[harmonic transition-state theory on rev-vdW-DF2] reaction Mo((CH3)3CN)2(N(CH3)2)* → Mo((CH3)3CN)(N(CH3)2)* + (CH3)3CN* on Si-terminated Mo5Si3(110) (remark: this method missed its lab check on barriers; a ligand is bound by another atom than usual): log10 of the reverse reaction rate per site in s⁻¹ at unit coverages and 300 °C = -2.0
[harmonic transition-state theory on r2SCAN+rVV10//rev-vdW-DF2] surface reaction SiH4* → SiH3* + H* over PtSi(011), Si-terminated, axes b < a < c, with a preadsorbed Pt density of 17.7 per nm², surface cell area 1.58 nm² (remark: the same calculation in rev-vdW-DF2 missed its lab check on clean surfaces' barriers; a bond is so stretched that an adsorbate may be little more than its pieces; the saddle has no imaginary mode on a rigid slab): log10 of the reverse reaction rate per site in s⁻¹ at unit coverages and 300 °C = -5.0
[harmonic transition-state theory on RPBE//rev-vdW-DF2] SiH2I2* → SiH2I* + I* on Si-terminated Mo3Si(110) with 5.9 I nm⁻² preadsorbed, surface cell area 1.35 nm² (remark: only an estimate, as no saddle converged): log10 of the reverse reaction rate per site in s⁻¹ at unit coverages and 300 °C = 10.8
[harmonic transition-state theory on RPBE//rev-vdW-DF2] the reaction Si3H8* → SiH3SiH2SiH2* + H* on Si-terminated CoSi2(111) precovered with 6.3 CH2CHCH2 per nm², 1.12 nm² cell (remark: the surface itself rearranges; the layer rearranges into a higher form than its reference, and a lower one may exist; an adsorbed state may be short-lived; the barrier may be too high, as the path starts above the reactants' lowest state; the search may have missed a lower arrangement of the layer; a lower path may have been missed; only an estimate, as no saddle converged): log10 of the reverse reaction rate per site in s⁻¹ at unit coverages and 300 °C = 13.1
[harmonic transition-state theory on optB88-vdW//rev-vdW-DF2] SiI3OCH(CH3)2(a) → SiI2OCH(CH3)2(a) + I(a) on Ti5Si3(0001)-Si/Ti (remark: the same calculation in rev-vdW-DF2 missed its lab check on barriers; the program warned about an electronic state; it probably has a faster way to split): log10 of the reverse reaction rate per site in s⁻¹ at unit coverages and 300 °C = -8.2, log10 of the reaction probability per gas-surface collision at 300 °C = 0.0
[harmonic transition-state theory on optB88-vdW//rev-vdW-DF2] the reaction SiH2Cl2* → SiH2Cl* + Cl* on Si-terminated NbSi2(10-12) precovered with 7.8 CH3O per nm², 1.53 nm² cell (remark: the same calculation in rev-vdW-DF2 missed its lab check on clean surfaces' barriers; the surface itself rearranges; the layer rearranges into a higher form than its reference, and a lower one may exist; only an estimate, as no saddle converged; further bonds break past the saddle): log10 of the reverse reaction rate per site in s⁻¹ at unit coverages and 300 °C = 2.5, decadic logarithm of the reactive sticking coefficient at 300 °C in the absence of blocking by the layer = -16.6
[harmonic transition-state theory on optB88-vdW//rev-vdW-DF2] reaction CoCl2* + Si* → CoCl* + SiCl* on Co/Si-terminated CoSi(100) precovered with 13.7 Si per nm², surface cell area 1.17 nm² (remark: the same calculation in rev-vdW-DF2 missed its lab check on clean surfaces' barriers; the surface itself rearranges; the layer rearranges into a higher form than its reference, and a lower one may exist; the barrier may be too high, as the path starts above the reactants' lowest state; a lower path, on which other bonds change too, may exist; the path may rise further; the barrier may be too low, as DFT didn't follow the whole path; only an estimate, as no saddle converged): log10 of the reverse reaction rate per site in s⁻¹ at unit coverages and 300 °C = -3.3
[harmonic transition-state theory on optB88-vdW//rev-vdW-DF2] reaction Ru(C2H5)(Cp)* → Ru(C2H5)* + (Cp)* on Ru(10-11) (remark: the same calculation in rev-vdW-DF2 missed its lab check on barriers; the barrier may be too low, as DFT didn't follow the whole path): log10 of the reverse reaction rate per site in s⁻¹ at unit coverages and 300 °C = 5.4
[harmonic transition-state theory on optB88-vdW//rev-vdW-DF2] reaction OH* → H* + O* on Si-terminated IrSi(011) (axes b < a < c) precovered with 15.3 Si per nm², surface cell area 1.57 nm² (remark: the same calculation in rev-vdW-DF2 missed its lab check on clean surfaces' barriers; the surface itself rearranges; the barrier may be too high, as the path starts above the reactants' lowest state; the layer is metastable): log10 of the reverse reaction rate per site in s⁻¹ at unit coverages and 300 °C = -2.3
[harmonic transition-state theory on RPBE//rev-vdW-DF2] reaction Al(EtCp)(CH3)* → Al(CH3)* + (EtCp)* on Al-terminated Ni2Al3(10-11): log10 of the reverse reaction rate per site in s⁻¹ at unit coverages and 300 °C = 2.2
[harmonic transition-state theory on r2SCAN+rVV10//rev-vdW-DF2] ε-TaN(10-11) surface reaction Ta(CH3O)5(NH2)(ad) + H(ad) → Ta(CH3O)4(NH2)(ad) + CH3OH(ad) (N termination) (remark: the same calculation in rev-vdW-DF2 missed its lab check on barriers; a bond is so stretched that an adsorbate may be little more than its pieces): log10 of the reverse reaction rate per site in s⁻¹ at unit coverages and 300 °C = -6.9
[harmonic transition-state theory on r2SCAN+rVV10//rev-vdW-DF2] bond scission Si3H8* → SiH3SiHSiH3* + H* on Ni/Si-terminated NiSi(111) bearing 1.9 coadsorbed dimethylaminopropoxide (dmap) per nm², 1.54 nm² cell, dmap: 1-dimethylamino-2-propoxide (remark: the same calculation in rev-vdW-DF2 missed its lab check on clean surfaces' barriers; the layer rearranges into a lower form than its reference; the layer has a lower arrangement that the search missed): log10 of the reverse reaction rate per site in s⁻¹ at unit coverages and 300 °C = -0.2
[harmonic transition-state theory on optB88-vdW//rev-vdW-DF2] transfer of the cyclo-C(CH2CH2)CHCHCHCH ligand from the Ir adatom of Ir(cyclo-C(CH2CH2)CHCHCHCH)* to the Ir(100) surface (remark: the same calculation in rev-vdW-DF2 missed its lab check on barriers; the surface itself rearranges; the barrier may be far too high, as the path may not begin at the reactant's lowest pose; only an estimate, as no saddle converged): log10 of the reverse reaction rate per site in s⁻¹ at unit coverages and 300 °C = 6.8
[harmonic transition-state theory on rev-vdW-DF2] the reaction AlH(CH3)2* → AlH(CH3)* + CH3* on Al/Sc-terminated Al3Sc(111) precovered with 10.3 Sc per nm², 1.16 nm² cell (remark: this method missed its lab check on clean surfaces' barriers; an adsorbed state may be short-lived; the program warned about an electronic state; further bonds break past the saddle): log10 of the reverse reaction rate per site in s⁻¹ at unit coverages and 300 °C = 9.9
[harmonic transition-state theory on optB88-vdW//rev-vdW-DF2] the reaction MoN(CO)2* → Mo(CO)2* + N* on Mo/N-terminated β-Mo2N(001) (remark: the same calculation in rev-vdW-DF2 missed its lab check on barriers; the surface itself rearranges): log10 of the reverse reaction rate per site in s⁻¹ at unit coverages and 300 °C = 2.7
[harmonic transition-state theory on r2SCAN+rVV10//rev-vdW-DF2] AlH3Cl(a) → AlH2Cl(a) + H(a) on RuAl(110)-Al/Ru (remark: the same calculation in rev-vdW-DF2 missed its lab check on barriers; the slab's lower magnetic state isn't used): log10 of the reverse reaction rate per site in s⁻¹ at unit coverages and 300 °C = 2.7
[harmonic transition-state theory on r2SCAN+rVV10//rev-vdW-DF2] the reaction H2* → 2 H* on Rh(211) precovered with 2.2 (Cp) per nm², 1.78 nm² cell (remark: the same calculation in rev-vdW-DF2 missed its lab check on clean surfaces' barriers; the layer rearranges into a higher form than its reference, and a lower one may exist; the slab's lower magnetic state isn't used): log10 of the reverse reaction rate per site in s⁻¹ at unit coverages and 300 °C = 5.6, decadic logarithm of the reactive sticking coefficient at 300 °C in the absence of blocking by the layer = -0.1
[harmonic transition-state theory on RPBE//rev-vdW-DF2] the reaction H2O2* → 2 OH* on W(110) (remark: no saddle, as the path falls straight to the products; a reactant or product has no intact minimum): log10 of the reverse reaction rate per site in s⁻¹ at unit coverages and 300 °C = -25.5
[harmonic transition-state theory on rev-vdW-DF2] reaction MoCp2Cl2* + AlH2* → MoCp2Cl* + AlH2Cl* on Mo(110) (remark: this method missed its lab check on barriers; an adsorbate's ring lies on the surface, and has nearly left its metal; the path may rise further; the barrier may be far too high, as the path may not begin at the reactant's lowest pose; only an estimate, as no saddle converged): log10 of the reverse reaction rate per site in s⁻¹ at unit coverages and 300 °C = -22.2
[harmonic transition-state theory on RPBE//rev-vdW-DF2] the reaction Al(CH3CH(CH2)CH3)I2* → Al(CH3CH(CH2)CH3)I* + I* on Al-terminated D023-ZrAl3(110) (remark: no saddle was found on the path; a reactant or product has no intact minimum): log10 of the reverse reaction rate per site in s⁻¹ at unit coverages and 300 °C = 8.9
[harmonic transition-state theory on r2SCAN+rVV10//rev-vdW-DF2] dissociation of adsorbed SiClI2 into adsorbed SiClI and adsorbed I on the Si-terminated (021) surface of C49-TiSi2 (indexed with a < c < b) (remark: the same calculation in rev-vdW-DF2 missed its lab check on barriers; the surface itself rearranges; further bonds break past the saddle): log10 of the reverse reaction rate per site in s⁻¹ at unit coverages and 300 °C = 4.3
[harmonic transition-state theory on optB88-vdW//rev-vdW-DF2] SiH2I2* dissociating to SiHI2* and H* on δ-Ni2Si(100) (b < a < c), Ni-terminated and precovered with 22.9 Ni/nm², surface cell area 1.05 nm² (remark: the same calculation in rev-vdW-DF2 missed its lab check on clean surfaces' barriers; an adsorbed state may be short-lived; the saddle is mainly another motion than the bond's breaking; further bonds break past the saddle): log10 of the reverse reaction rate per site in s⁻¹ at unit coverages and 300 °C = -1.7
[harmonic transition-state theory on optB88-vdW//rev-vdW-DF2] splitting of surface-bound WCl into surface-bound W and Cl on (112)-oriented, Si-terminated tetragonal WSi2 predosed with iodine to a surface density of 4.8 atoms/nm², surface cell area 1.24 nm² (remark: the same calculation in rev-vdW-DF2 missed its lab check on clean surfaces' barriers; the surface itself rearranges; the layer rearranges into a higher form than its reference, and a lower one may exist; the saddle has no imaginary mode on a rigid slab): log10 of the reverse reaction rate per site in s⁻¹ at unit coverages and 300 °C = 9.9
[harmonic transition-state theory on RPBE//rev-vdW-DF2] elementary step NH3(ads) + F(ads) → NH2(ads) + HF(ads) on η2-CuAl(001) (Al/Cu termination, axes b < c < a): log10 of the reverse reaction rate per site in s⁻¹ at unit coverages and 300 °C = 9.1
[harmonic transition-state theory on optB88-vdW//rev-vdW-DF2] the reaction Si3H8* → SiH3SiHSiH3* + H* on Si-terminated TiSi(210) (axes b < c < a) (remark: the same calculation in rev-vdW-DF2 missed its lab check on barriers; an adsorbate has partly split; it probably has a faster way to split): log10 of the reverse reaction rate per site in s⁻¹ at unit coverages and 300 °C = 5.8
[harmonic transition-state theory on RPBE//rev-vdW-DF2] reaction Al(acac)Cl2* → Al(acac)Cl* + Cl* on Al-terminated NiAl(100), acac: acetylacetonate: log10 of the reverse reaction rate per site in s⁻¹ at unit coverages and 300 °C = 9.8, log10 of the reaction probability per gas-surface collision at 300 °C = 0.0
[harmonic transition-state theory on RPBE//rev-vdW-DF2] reaction C6H6* → cyclo[CCHCHCHCHCH]* + H* on Mo/Si-terminated tetragonal MoSi2(110): log10 of the reverse reaction rate per site in s⁻¹ at unit coverages and 300 °C = 7.0, log10 of the reaction probability per gas-surface collision at 300 °C = -15.9
[harmonic transition-state theory on r2SCAN+rVV10//rev-vdW-DF2] reaction Si2H6* + Cl* → SiH3SiH2* + HCl* on Si-terminated MnP-type RhSi(011) (axes b < a < c) precovered with 8.8 Cl per nm², surface cell area 1.58 nm² (remark: the same calculation in rev-vdW-DF2 missed its lab check on clean surfaces' barriers; an adsorbed state may be short-lived; DFT didn't follow the whole path): log10 of the reverse reaction rate per site in s⁻¹ at unit coverages and 300 °C = 3.6
[harmonic transition-state theory on optB88-vdW//rev-vdW-DF2] Si3H8* → SiH3SiHSiH3* + H* on Ru/Si-terminated CsCl-type RuSi(110) with 12.3 O/nm² preadsorbed, surface cell area 0.97 nm² (remark: the same calculation in rev-vdW-DF2 missed its lab check on clean surfaces' barriers; the surface itself rearranges; an adsorbed state may be short-lived; the layer rearranges into a lower form than its reference; the layer has a lower arrangement that the search missed; the barrier may be too high, as the path starts above the reactants' lowest state; counts from the reactant's rearranged layer; the top may be too high, as its layer is in a higher form than the reactant's; the search may have missed a lower arrangement of the layer; may include a further rebuilding of the surface; a lower path, on which other bonds change too, may exist): log10 of the reverse reaction rate per site in s⁻¹ at unit coverages and 300 °C = 4.7
[harmonic transition-state theory on RPBE//rev-vdW-DF2] H transfer from adsorbed H2O to adsorbed acac, giving Hacac* + OH*, on Cu(111), Hacac: acetylacetone (enol), acac: acetylacetonate: log10 of the reverse reaction rate per site in s⁻¹ at unit coverages and 300 °C = 10.2
[harmonic transition-state theory on rev-vdW-DF2] step in which adsorbed Co(CH2CHCH2)(CO)3 and adsorbed O react to give adsorbed Co(CH2CHCH2)(CO)2 and adsorbed CO2 on Co(0001) (remark: this method missed its lab check on barriers; the saddle is only one stage's, and another may be higher; DFT didn't follow the whole path): log10 of the reverse reaction rate per site in s⁻¹ at unit coverages and 300 °C = 3.6
[harmonic transition-state theory on rev-vdW-DF2] the reaction SiH2I2* → SiH2I* + I* on Si-terminated NiSi2(111) precovered with 15.6 Ni per nm², 1.15 nm² cell (remark: this method missed its lab check on clean surfaces' barriers): log10 of the reverse reaction rate per site in s⁻¹ at unit coverages and 300 °C = 6.2, log10 of the reaction probability per gas-surface collision at 300 °C = 0.0